Relaxed structures from a DFT study of N on O's site next to interstitial Ga in Ga2O3 (C2/m)

They can include metastable forms and reference structures, such as a clean host or a free molecule. Learned potentials proposed many of the starting structures, and made any amorphous part.

A periodic cell (Ga69NO101, charge +2), relaxed in HSE06:
171
Lattice="-3.3664 -4.563 -11.2802 -1.3865 -12.168 5.6401 -10.8923 6.084 -5.6401" pbc="T T T"
Ga -13.646 1.488 -15.358
O -13.107 1.591 -13.551
O -13.089 -4.574 -13.484
O -13.094 -1.512 -13.486
Ga -10.207 -3.034 -12.938
Ga -10.19 0.017 -12.936
O -9.224 -4.56 -12.647
O -9.217 -1.514 -12.643
Ga -13.444 -6.091 -12.339
Ga -13.42 -3.054 -12.33
Ga -13.444 -0.031 -12.316
O -11.576 0.057 -11.669
O -11.549 -6.104 -11.636
O -5.421 -4.57 -11.645
O -11.549 -3.037 -11.636
O -13.627 -7.615 -10.929
O -7.47 -6.098 -10.908
O -13.593 -4.577 -10.916
O -7.483 -3.047 -10.917
O -13.597 -1.519 -10.921
Ga -11.712 -10.663 -10.284
Ga -11.714 -7.589 -10.278
Ga -5.594 -6.109 -10.245
Ga -11.712 -4.567 -10.217
Ga -5.61 -3.055 -10.248
Ga -11.717 -1.534 -10.22
Ga -11.698 1.511 -10.23
O -9.762 -7.617 -9.88
O -3.686 -6.129 -9.902
O -9.799 -4.568 -9.897
O -9.809 -1.514 -9.916
O -9.801 1.525 -9.91
Ga -8.701 -9.12 -9.771
Ga -8.793 -6.072 -9.592
Ga -8.826 -3.036 -9.613
Ga -8.822 0.002 -9.608
O -12.033 -12.154 -9.071
N -11.94 -9.126 -9.055
O -5.935 -7.636 -9.075
O -12.036 -6.095 -9.066
O -5.932 -4.583 -9.096
O -12.059 -3.048 -9.068
O -5.927 -1.534 -9.082
O -12.047 0 -9.084
O -12.063 3.042 -9.094
O -8.598 -9.122 -7.883
O -8.309 -12.19 -7.835
Ga -13.273 -9.135 -7.832
Ga -10.547 -9.121 -7.829
O -8.304 -6.047 -7.825
O -8.346 -3.026 -7.843
O -8.346 0.003 -7.842
Ga -5.471 -13.689 -7.306
Ga -5.426 -10.649 -7.31
Ga -5.415 -7.611 -7.315
Ga -11.583 -6.099 -7.29
Ga -5.531 -4.601 -7.323
Ga -11.597 -3.048 -7.294
Ga -5.526 -1.496 -7.311
Ga -11.576 0 -7.308
Ga -11.581 3.047 -7.317
O -4.466 -12.177 -7.007
O -4.438 -9.13 -7.013
O -4.448 -6.066 -7.041
O -10.608 -4.568 -7
O -4.565 -3.049 -7.042
O -10.605 -1.527 -7.015
O -10.597 1.526 -7.02
O -10.61 4.574 -7.018
O -10.524 -10.696 -6.916
O -10.519 -7.546 -6.915
Ga -8.69 -13.711 -6.692
Ga -8.699 -4.528 -6.677
Ga -8.704 -1.508 -6.68
Ga -8.681 1.535 -6.7
Ga -8.625 -10.742 -6.595
Ga -8.619 -7.502 -6.592
Ga -2.939 -3.039 -6.209
O -6.803 -13.693 -5.996
O -6.782 -10.631 -6.018
O -13.171 -9.127 -5.986
O -6.772 -7.616 -6.021
O -12.971 -6.143 -6.029
O -6.809 -4.562 -5.987
O -6.817 -1.51 -5.989
O -6.796 1.532 -6.005
O -8.817 -9.121 -5.276
O -8.86 -3.038 -5.27
O -8.855 0.004 -5.276
O -8.839 3.058 -5.288
O -8.835 -12.19 -5.242
O -8.831 -6.058 -5.232
O -2.811 -4.632 -5.225
O -2.819 -1.449 -5.218
Ga -6.968 -12.181 -4.569
Ga -6.944 -9.128 -4.571
Ga -13.091 -7.596 -4.59
Ga -6.964 -6.073 -4.556
Ga -6.973 -3.027 -4.597
Ga -6.991 0.024 -4.582
Ga -6.954 3.051 -4.588
O -5.09 -15.222 -4.299
O -5.066 -12.148 -4.268
O -5.035 -9.137 -4.274
O -11.194 -7.612 -4.274
O -5.067 -6.122 -4.266
O -11.201 -4.57 -4.282
O -5.022 -3.034 -4.305
O -11.193 -1.522 -4.264
O -5.085 0.049 -4.266
O -11.159 1.514 -4.262
Ga -4.138 -13.683 -4.072
Ga -4.041 -10.648 -3.983
Ga -10.189 -9.125 -4.006
Ga -4.047 -7.624 -3.985
Ga -10.218 -6.088 -3.975
Ga -10.215 -3.049 -3.984
Ga -10.187 -0.015 -3.976
Ga -10.165 3.029 -3.985
Ga -4.146 -4.6 -3.902
Ga -4.158 -1.464 -3.893
O -7.291 -10.652 -3.43
O -7.287 -7.606 -3.427
O -7.256 -4.542 -3.43
O -7.27 -1.518 -3.427
O -7.321 1.543 -3.428
O -3.61 -13.779 -2.262
O -3.597 -10.666 -2.206
O -9.737 -9.12 -2.223
O -3.581 -7.619 -2.215
O -9.737 -6.084 -2.213
O -3.581 -4.569 -2.192
O -9.74 -3.045 -2.215
O -3.6 -1.508 -2.177
O -3.597 1.511 -2.204
Ga -6.832 -10.645 -1.654
Ga -6.82 -7.601 -1.653
Ga -6.828 -4.561 -1.656
Ga -6.834 -1.524 -1.646
O -5.844 -12.189 -1.396
O -5.839 -9.128 -1.37
O -5.829 -6.078 -1.359
O -12.004 -4.563 -1.385
O -5.832 -3.044 -1.358
Ga -10.078 -7.607 -1.071
Ga -3.902 -6.11 -1.061
Ga -10.086 -4.565 -1.072
Ga -3.952 -12.14 -1.029
Ga -3.929 -9.129 -1.048
Ga -3.911 -3.035 -1.049
Ga -3.951 0.007 -1.022
O -2.051 -9.142 -0.362
O -8.177 -7.587 -0.366
O -2.02 -6.095 -0.367
O -8.186 -4.563 -0.393
O -2.027 -3.039 -0.372
O -10.261 -6.081 0.347
O -4.017 -4.566 0.306
O -4.104 -10.65 0.361
O -4.088 -7.598 0.359
Ga -2.206 -7.601 1.048
Ga -2.147 -4.57 1.029
Ga -2.219 -10.635 1.056
O -6.425 -9.103 1.374
O -6.392 -6.061 1.393
Ga -5.446 -10.623 1.665
Ga -5.415 -7.601 1.674
O -2.554 -12.167 2.189
O -2.561 -9.119 2.202
O -2.56 -6.066 2.204
Ga -2.106 -12.165 3.969

A periodic cell (Ga69NO101), relaxed in HSE06:
171
Lattice="-3.3664 -4.563 -11.2802 -1.3865 -12.168 5.6401 -10.8923 6.084 -5.6401" pbc="T T T"
Ga -13.556 1.517 -15.253
Ga -13.572 -1.516 -15.245
O -13.073 -4.565 -13.494
O -13.094 -1.523 -13.478
O -13.138 1.513 -13.469
Ga -10.2 -0.003 -12.951
Ga -10.202 -3.046 -12.94
O -9.205 -4.569 -12.672
O -9.215 -1.523 -12.657
Ga -13.425 -6.083 -12.351
Ga -13.422 -3.047 -12.337
Ga -13.434 -0.011 -12.308
O -11.543 -6.084 -11.62
O -5.406 -4.573 -11.646
O -11.538 -3.046 -11.648
O -11.536 -0.01 -11.643
O -13.597 -7.596 -10.959
O -13.585 -4.568 -10.954
O -7.454 -6.093 -10.88
O -7.486 -3.078 -10.912
O -13.596 -1.541 -10.909
Ga -11.712 -10.647 -10.251
Ga -5.59 -3.084 -10.277
Ga -11.719 -7.608 -10.233
Ga -5.565 -6.097 -10.214
Ga -11.71 -4.558 -10.228
Ga -11.688 -1.518 -10.245
Ga -11.698 1.508 -10.231
O -9.804 -7.589 -9.903
O -3.661 -6.082 -9.897
O -9.795 -4.565 -9.903
O -9.775 -1.517 -9.907
O -9.779 1.51 -9.913
Ga -8.82 -9.114 -9.621
Ga -8.801 -6.079 -9.613
Ga -8.806 -3.042 -9.596
Ga -8.786 -0.001 -9.607
O -6.019 -1.574 -9.194
O -12.091 -12.148 -9.074
O -12.008 -9.134 -9.098
O -5.901 -7.615 -9.061
O -5.911 -4.58 -9.064
O -11.992 -3.028 -9.094
O -12.042 -0.01 -9.077
O -12.058 -6.08 -9.023
O -11.995 3.001 -9.047
O -14.27 -7.806 -8.039
O -8.345 -12.167 -7.856
O -8.31 -9.135 -7.866
O -8.37 -6.079 -7.836
O -8.295 -3.015 -7.835
O -8.328 0.003 -7.829
Ga -5.718 -1.63 -7.414
Ga -5.442 -13.672 -7.3
Ga -5.449 -10.648 -7.321
Ga -11.606 -9.138 -7.314
Ga -5.431 -7.616 -7.295
Ga -11.341 -6.078 -7.31
Ga -5.425 -4.573 -7.294
Ga -11.604 -3.032 -7.311
Ga -11.598 0.002 -7.304
Ga -11.585 3.04 -7.273
O -4.503 -2.994 -7.052
O -4.452 -12.155 -6.985
O -10.601 -10.651 -7.03
O -4.447 -9.138 -7.014
O -10.538 -7.665 -7.037
O -4.455 -6.096 -6.997
O -10.523 -4.495 -7.03
O -10.607 -1.515 -7.013
O -10.606 1.512 -6.988
O -10.616 4.577 -7.019
Ga -8.693 -13.664 -6.655
Ga -8.688 -10.645 -6.711
Ga -8.652 -7.623 -6.697
Ga -8.635 -4.539 -6.673
Ga -2.57 -3.05 -6.668
Ga -8.722 1.524 -6.655
Ga -8.724 -1.511 -6.645
O -12.736 -6.08 -6.054
O -6.783 -13.671 -6.013
O -6.791 -10.653 -6.034
O -12.927 -9.141 -6.002
O -6.791 -7.601 -6.016
O -6.781 -4.579 -5.999
O -6.865 -1.59 -5.97
O -6.871 1.605 -5.987
O -8.862 -12.169 -5.304
O -8.864 -9.111 -5.314
O -8.855 -6.084 -5.282
O -2.71 -4.614 -5.272
O -8.866 -3.057 -5.26
O -8.83 0.003 -5.269
O -8.884 3.075 -5.271
O -2.736 -1.798 -5.113
Ga -6.969 -12.168 -4.619
Ga -6.981 -9.094 -4.649
Ga -13.113 -7.65 -4.579
Ga -6.967 -6.077 -4.582
Ga -6.986 -3.046 -4.563
Ga -6.863 0.002 -4.602
Ga -6.994 3.063 -4.585
N -4.886 -0.001 -4.436
O -5.076 -15.241 -4.305
O -5.08 -9.102 -4.313
O -11.189 -7.615 -4.274
O -5.052 -6.099 -4.261
O -11.201 -4.567 -4.275
O -11.173 -1.506 -4.278
O -11.173 1.517 -4.253
O -5.048 -12.168 -4.222
O -5.089 -3.11 -4.22
Ga -4.085 -13.736 -4.085
Ga -4.083 -10.604 -4.092
Ga -10.19 -9.129 -3.99
Ga -4.054 -7.611 -3.978
Ga -10.208 -6.088 -3.995
Ga -4.045 -4.593 -3.971
Ga -10.223 -3.047 -3.986
Ga -10.169 0.002 -3.983
Ga -4.121 -1.611 -3.821
O -7.414 -10.596 -3.558
O -7.315 -7.599 -3.442
O -7.333 -4.572 -3.425
O -7.269 -1.508 -3.419
O -7.271 1.516 -3.437
O -3.381 -10.449 -2.403
O -9.739 -9.129 -2.207
O -3.622 -7.603 -2.2
O -9.753 -6.085 -2.217
O -3.587 -4.568 -2.193
O -9.734 -3.039 -2.222
O -3.573 -1.552 -2.103
O -3.571 1.542 -2.117
Ga -7.097 -10.539 -1.779
Ga -6.837 -7.596 -1.668
Ga -6.842 -4.561 -1.661
O -6.349 -12.169 -1.628
Ga -3.292 -12.17 -1.635
Ga -6.84 -1.526 -1.641
O -5.894 -9.167 -1.426
O -5.853 -6.079 -1.377
O -11.996 -4.561 -1.388
O -5.85 -3.046 -1.355
Ga -10.086 -7.597 -1.053
Ga -10.072 -4.565 -1.07
Ga -3.961 -9.12 -1.038
Ga -3.938 -6.083 -1.042
Ga -3.935 -3.072 -0.992
Ga -3.945 -0.005 -0.995
O -2.037 -9.116 -0.372
O -8.193 -7.584 -0.376
O -2.04 -6.079 -0.367
O -8.19 -4.556 -0.377
Ga -5.051 -12.172 -0.271
O -2.028 -3.056 -0.331
O -4.1 -7.558 0.35
O -10.245 -6.068 0.359
O -4.098 -4.553 0.372
O -4.128 -10.372 0.516
Ga -2.228 -10.613 1.048
Ga -2.197 -7.591 1.03
Ga -2.192 -4.565 1.053
O -6.482 -9.056 1.4
O -6.433 -6.068 1.356
Ga -5.434 -7.576 1.65
Ga -5.514 -10.554 1.81
O -2.564 -12.17 2.16
O -2.487 -9.085 2.211
O -2.537 -6.081 2.192
Ga -2.1 -12.16 3.951

A periodic cell (Ga69NO101, charge +2), relaxed in DD-r2SCAN (26.5% exact exchange):
171
Lattice="-3.3153 -4.5262 -11.2031 -1.3831 -12.0698 5.6015 -10.7797 6.0349 -5.6015" pbc="T T T"
Ga -13.487 1.474 -15.252
O -12.96 1.581 -13.454
O -12.931 -4.537 -13.393
O -12.938 -1.499 -13.395
Ga -10.09 -3.01 -12.852
Ga -10.074 0.015 -12.848
O -9.109 -4.523 -12.565
O -9.103 -1.502 -12.561
Ga -13.292 -6.041 -12.254
Ga -13.268 -3.029 -12.248
Ga -13.295 -0.029 -12.234
O -11.414 -6.054 -11.554
O -5.343 -4.533 -11.563
O -11.414 -3.013 -11.555
O -11.442 0.054 -11.587
O -13.479 -7.553 -10.856
O -13.451 -1.507 -10.853
O -7.381 -6.049 -10.841
O -13.445 -4.541 -10.847
O -7.394 -3.022 -10.848
Ga -11.578 -10.578 -10.217
Ga -11.581 -7.527 -10.21
Ga -5.523 -6.061 -10.178
Ga -5.539 -3.03 -10.18
Ga -11.588 -1.52 -10.154
Ga -11.571 1.5 -10.163
Ga -11.582 -4.53 -10.15
O -9.649 -7.557 -9.811
O -3.635 -6.083 -9.831
O -9.688 -4.531 -9.828
O -9.698 -1.502 -9.847
O -9.692 1.513 -9.84
Ga -8.589 -9.046 -9.702
Ga -8.684 -6.022 -9.528
Ga -8.718 -3.011 -9.548
Ga -8.714 0.002 -9.543
O -11.908 -12.055 -9.01
N -11.811 -9.052 -8.996
O -5.873 -7.576 -9.014
O -11.912 -6.046 -9.004
O -5.869 -4.548 -9.037
O -11.936 -3.023 -9.009
O -5.862 -1.521 -9.024
O -11.924 0 -9.024
O -11.941 3.018 -9.033
O -8.209 -12.089 -7.782
Ga -13.124 -9.062 -7.775
Ga -10.426 -9.047 -7.781
O -8.491 -9.048 -7.83
O -8.203 -6 -7.772
O -8.241 -3.002 -7.79
O -8.241 0.002 -7.79
Ga -5.363 -10.564 -7.263
Ga -5.354 -7.55 -7.267
Ga -5.474 -4.565 -7.277
Ga -5.47 -1.483 -7.265
Ga -11.456 0.001 -7.262
Ga -11.461 3.022 -7.27
Ga -11.464 -6.048 -7.24
Ga -11.478 -3.022 -7.247
O -4.407 -12.08 -6.964
O -4.379 -9.056 -6.97
O -4.394 -6.017 -6.998
O -10.491 -4.53 -6.956
O -4.515 -3.025 -6.998
O -10.489 -1.515 -6.972
O -10.48 1.514 -6.976
O -10.493 4.537 -6.974
O -10.41 -10.611 -6.873
O -10.405 -7.484 -6.872
Ga -8.583 1.522 -6.655
Ga -8.592 -13.6 -6.646
Ga -8.528 -10.653 -6.551
Ga -8.603 -4.492 -6.63
Ga -8.607 -1.497 -6.634
Ga -8.522 -7.443 -6.547
Ga -2.897 -3.014 -6.184
O -6.722 -13.582 -5.954
O -6.701 -10.545 -5.974
O -6.692 -7.554 -5.977
O -12.835 -6.091 -5.986
O -6.716 1.52 -5.962
O -13.023 -9.053 -5.945
O -6.731 -4.525 -5.942
O -6.739 -1.497 -5.944
O -8.747 3.034 -5.257
O -8.743 -12.092 -5.212
O -8.724 -9.047 -5.245
O -8.739 -6.009 -5.2
O -2.773 -4.593 -5.199
O -8.768 -3.013 -5.238
O -2.781 -1.44 -5.191
O -8.763 0.005 -5.246
Ga -12.96 -7.536 -4.562
Ga -6.898 -3.002 -4.567
Ga -6.915 0.024 -4.553
Ga -6.879 3.026 -4.559
Ga -6.893 -12.082 -4.542
Ga -6.868 -9.054 -4.542
Ga -6.888 -6.023 -4.527
O -5.033 -15.099 -4.265
O -11.088 -4.534 -4.25
O -4.967 -3.009 -4.273
O -5.01 -12.048 -4.237
O -4.979 -9.062 -4.243
O -11.082 -7.55 -4.242
O -5.009 -6.071 -4.236
O -11.08 -1.51 -4.232
O -5.028 0.049 -4.235
O -11.046 1.501 -4.231
Ga -4.088 -13.571 -4.043
Ga -3.987 -10.56 -3.957
Ga -10.08 -9.052 -3.98
Ga -3.994 -7.561 -3.959
Ga -10.105 -3.025 -3.956
Ga -10.054 3.002 -3.959
Ga -10.108 -6.039 -3.948
Ga -4.089 -4.562 -3.88
Ga -4.101 -1.453 -3.871
Ga -10.076 -0.016 -3.95
O -7.222 -10.565 -3.409
O -7.217 -7.544 -3.405
O -7.188 -4.505 -3.407
O -7.203 -1.505 -3.404
O -7.252 1.53 -3.406
O -3.572 -13.672 -2.241
O -3.55 -10.581 -2.193
O -9.63 -9.046 -2.21
O -3.532 -7.558 -2.202
O -9.631 -6.035 -2.198
O -3.53 -4.532 -2.181
O -9.635 -3.02 -2.2
O -3.549 -1.496 -2.166
O -3.548 1.499 -2.19
Ga -6.768 -10.559 -1.645
Ga -6.755 -7.54 -1.644
Ga -6.762 -4.524 -1.647
Ga -6.768 -1.512 -1.638
O -5.786 -12.092 -1.391
O -5.777 -9.054 -1.366
O -5.767 -6.029 -1.355
O -11.883 -4.527 -1.378
O -5.769 -3.019 -1.354
Ga -9.977 -7.546 -1.063
Ga -3.859 -6.061 -1.057
Ga -9.984 -4.529 -1.063
Ga -3.912 -12.043 -1.024
Ga -3.887 -9.056 -1.042
Ga -3.867 -3.011 -1.046
Ga -3.907 0.006 -1.017
O -2.026 -9.069 -0.358
O -8.093 -7.526 -0.361
O -1.995 -6.048 -0.362
O -8.102 -4.526 -0.388
O -2.001 -3.015 -0.367
O -10.164 -6.033 0.344
O -3.977 -4.53 0.296
O -4.067 -10.564 0.353
O -4.05 -7.537 0.351
Ga -2.2 -10.551 1.044
Ga -2.187 -7.541 1.038
Ga -2.128 -4.534 1.018
O -6.367 -9.029 1.366
O -6.33 -6.011 1.384
Ga -5.39 -10.537 1.652
Ga -5.359 -7.54 1.661
O -2.54 -12.07 2.173
O -2.546 -9.046 2.185
O -2.548 -6.017 2.188
Ga -2.095 -12.067 3.939
Ga -2.094 -9.053 3.944

A periodic cell (Ga69NO101), relaxed in DD-r2SCAN (26.5% exact exchange):
171
Lattice="-3.3153 -4.5262 -11.2031 -1.3831 -12.0698 5.6015 -10.7797 6.0349 -5.6015" pbc="T T T"
Ga -13.417 -1.504 -15.137
Ga -13.399 1.503 -15.146
O -12.923 -4.529 -13.396
O -12.942 -1.512 -13.383
O -12.985 1.5 -13.376
Ga -10.088 -0.005 -12.861
Ga -10.091 -3.023 -12.849
O -9.097 -4.534 -12.586
O -9.106 -1.513 -12.572
Ga -13.278 -6.035 -12.26
Ga -13.275 -3.022 -12.248
Ga -13.286 -0.011 -12.222
O -5.335 -4.538 -11.56
O -11.409 -3.022 -11.562
O -11.407 -0.012 -11.559
O -11.415 -6.036 -11.533
O -13.456 -7.536 -10.881
O -13.444 -4.531 -10.875
O -7.371 -6.044 -10.809
O -7.402 -3.054 -10.841
O -13.454 -1.529 -10.835
Ga -11.587 -10.562 -10.18
Ga -11.596 -7.548 -10.159
Ga -11.587 -4.522 -10.154
Ga -5.524 -3.06 -10.207
Ga -11.563 -1.505 -10.173
Ga -11.574 1.496 -10.16
Ga -5.5 -6.048 -10.143
O -9.699 -7.528 -9.831
O -3.615 -6.033 -9.824
O -9.69 -4.528 -9.83
O -9.668 -1.504 -9.834
O -9.673 1.496 -9.84
Ga -8.719 -9.041 -9.553
Ga -8.699 -6.031 -9.545
Ga -8.703 -3.017 -9.529
Ga -8.683 -0.001 -9.538
O -5.962 -1.563 -9.131
O -11.972 -12.051 -9.01
O -11.887 -9.063 -9.034
O -5.841 -7.554 -8.996
O -11.938 -6.031 -8.956
O -5.852 -4.543 -8.999
O -11.872 -3.002 -9.03
O -11.923 -0.01 -9.014
O -11.874 2.976 -8.982
O -14.115 -7.747 -7.98
O -8.246 -12.07 -7.8
O -8.213 -9.062 -7.81
O -8.273 -6.029 -7.781
O -8.198 -2.99 -7.779
O -8.23 0.003 -7.771
Ga -5.671 -1.624 -7.364
Ga -5.392 -10.563 -7.269
Ga -11.493 -9.067 -7.263
Ga -11.229 -6.029 -7.255
Ga -11.492 -3.007 -7.26
Ga -11.486 0.003 -7.253
Ga -5.385 -13.563 -7.247
Ga -5.375 -7.555 -7.243
Ga -5.368 -4.537 -7.242
Ga -11.471 3.015 -7.221
O -10.489 -10.567 -6.983
O -4.395 -9.065 -6.965
O -10.429 -7.605 -6.989
O -10.415 -4.458 -6.982
O -4.45 -2.967 -7.005
O -10.498 -1.502 -6.965
O -10.504 4.54 -6.971
O -4.399 -12.058 -6.933
O -4.401 -6.047 -6.95
O -10.496 1.5 -6.94
Ga -8.596 -10.561 -6.661
Ga -8.599 -13.556 -6.607
Ga -8.561 -7.561 -6.649
Ga -8.544 -4.503 -6.624
Ga -2.536 -3.026 -6.621
Ga -8.634 -1.5 -6.594
Ga -8.632 1.512 -6.605
O -6.708 -13.562 -5.964
O -6.716 -10.567 -5.985
O -12.794 -9.071 -5.955
O -6.717 -7.537 -5.969
O -12.612 -6.032 -6.007
O -6.707 -4.542 -5.952
O -6.793 -1.581 -5.921
O -6.799 1.594 -5.937
O -8.775 -12.07 -5.269
O -8.777 -9.036 -5.28
O -8.769 -6.035 -5.249
O -2.681 -4.578 -5.238
O -8.782 -3.034 -5.225
O -8.744 0.003 -5.231
O -8.798 3.051 -5.237
O -2.705 -1.789 -5.08
Ga -6.901 -12.07 -4.581
Ga -6.912 -9.02 -4.616
Ga -6.8 0.001 -4.569
Ga -6.925 3.037 -4.551
Ga -12.987 -7.587 -4.548
Ga -6.897 -6.028 -4.55
Ga -6.918 -3.022 -4.529
N -4.838 -0.002 -4.403
O -5.026 -15.12 -4.269
O -5.031 -9.027 -4.277
O -4.999 -12.07 -4.181
O -11.082 -7.554 -4.241
O -5.002 -6.05 -4.227
O -11.095 -4.532 -4.24
O -5.04 -3.086 -4.184
O -11.065 -1.494 -4.243
O -11.066 1.504 -4.218
Ga -4.041 -13.627 -4.051
Ga -4.038 -10.517 -4.058
Ga -10.085 -9.056 -3.96
Ga -10.104 -6.039 -3.964
Ga -10.12 -3.024 -3.955
Ga -4.005 -7.549 -3.947
Ga -3.997 -4.556 -3.942
Ga -10.065 0.001 -3.949
Ga -4.071 -1.599 -3.795
O -7.353 -10.509 -3.534
O -7.251 -7.538 -3.415
O -7.269 -4.536 -3.399
O -7.209 -1.496 -3.391
O -7.211 1.503 -3.409
O -3.339 -10.361 -2.382
O -9.637 -9.057 -2.19
O -3.578 -7.54 -2.182
O -9.652 -6.037 -2.2
O -3.544 -4.53 -2.176
O -9.635 -3.015 -2.203
O -3.526 -1.54 -2.089
O -3.524 1.528 -2.103
Ga -7.046 -10.448 -1.767
Ga -6.776 -7.534 -1.654
O -6.316 -12.071 -1.614
Ga -3.268 -12.071 -1.62
Ga -6.782 -4.524 -1.648
Ga -6.782 -1.514 -1.628
O -5.837 -9.095 -1.417
O -5.795 -6.029 -1.368
O -11.881 -4.526 -1.377
O -5.793 -3.021 -1.346
Ga -9.977 -4.53 -1.059
Ga -3.924 -9.046 -1.029
Ga -9.99 -7.536 -1.043
Ga -3.9 -6.033 -1.032
Ga -3.897 -3.047 -0.984
Ga -3.905 -0.007 -0.99
O -2.017 -9.04 -0.362
O -8.115 -7.524 -0.368
O -2.021 -6.029 -0.358
O -8.112 -4.519 -0.369
Ga -5.02 -12.074 -0.278
O -2.009 -3.032 -0.323
O -4.067 -7.497 0.346
O -10.154 -6.019 0.355
O -4.065 -4.518 0.369
O -4.095 -10.283 0.512
Ga -2.216 -10.528 1.042
Ga -2.182 -7.531 1.025
Ga -2.178 -4.529 1.048
O -6.429 -8.983 1.398
O -6.378 -6.021 1.351
Ga -5.382 -7.516 1.642
Ga -5.46 -10.469 1.798
O -2.556 -12.072 2.148
O -2.475 -9.012 2.2
O -2.527 -6.033 2.181
Ga -2.096 -12.063 3.925
